Calculated properties

tetragonal RbAgSnBi<sub>2</sub> [I4/mmm, #139]
functional: r²SCAN
theoretical energy gap: 0.00 eV

monoclinic Na<sub>2</sub>Sn<sub>2</sub>Se<sub>3</sub> [Cc, #9], start: r²SCAN
functional: GW (G0W0 from r2SCAN)
theoretical energy gap: 2.36 eV